DFT results

## Mn₂Ge (Fmmm)
LDA results
density of states within about 0.4 eV of the Fermi energy: 0.979 states/eV per atom
spin polarization P close to the Fermi level: -29.38 %
maximum site-projected spin moment: 3.667 μB

## RhIr₄La₂Ge₃ (C222), Ag_Ir (site 1 of 3), on 1 of 12 sublattice sites
PBEsol results
remark: doubtful: it relaxed to a cell whose proportions differ from the given one's by over 8%
density of states within about 0.4 eV of the Fermi energy: 0.635 states/eV per atom

## Ni₄Ru (I4/m)
r2SCAN results
density of states within about 0.4 eV of the Fermi energy: 1.492 states/eV per atom

## CoW₄MoTa₆ (Imm2)
r2SCAN results
density of states within about 0.4 eV of the Fermi energy: 0.606 states/eV per atom
G_VRH: 101.4 GPa
Young's modulus (Voigt–Reuss–Hill average): 267.8 GPa
alloy formation enthalpy from the Immm parent compounds Ta₆Mo₅Co and Ta₆W₅Co: 3.819 meV atom⁻¹
Hill-averaged Poisson ratio: 0.321
longitudinal sound speed in the polycrystalline material: 4.798 km s⁻¹

## Al₆CoRu₄Fe (Amm2)
HSEsol results
remark: not the ground state
density of states within about 0.4 eV of the Fermi energy: 0.211 states/eV per atom
spin polarization P close to the Fermi level: -22.85 %
maximum site-projected spin moment: 3.181 μB

## Ga₄InZn₃Ca₂ (P4̄m2), neutral V_Ca, 30-atom host supercell
r2SCAN results
density of states within about 0.4 eV of the Fermi energy: 0.320 states/eV per atom

## Ta8VCr3Fe4 (P4/mmm)
r2SCAN results
density of states within about 0.4 eV of the Fermi energy: 0.733 states/eV per atom
spin polarization P close to the Fermi level: 2.77 %
maximum site-projected spin moment: 1.509 μB

## BaCa2LaCu (P4/mmm), neutral Ar interstitial, 30-atom cell
HSE06 results
density of states within about 0.4 eV of the Fermi energy: 0.883 states/eV per atom

## Nb₃Ta₂CN₄ (P6̄m2), O_N (next to 3 Nb and 3 Ta), on 1 of 16 sublattice sites
PBEsol results
density of states within about 0.4 eV of the Fermi energy: 0.272 states/eV per atom

## Zr4CoPd (P4/mcc), neutral Pd vacancy, 24-atom cell
PBEsol results
density of states within about 0.4 eV of the Fermi energy: 1.183 states/eV per atom

## ZnNiCoTi (F4̄3m), neutral Zn_Ti, 32-atom host supercell
MS-PBEl results
density of states within about 0.4 eV of the Fermi energy: 0.695 states/eV per atom

## GaIr₇ (Fm3̄m), Ni_Ir (next to 12 Ir), 14.3% Ni doping
HSE06 results
density of states within about 0.4 eV of the Fermi energy: 0.891 states/eV per atom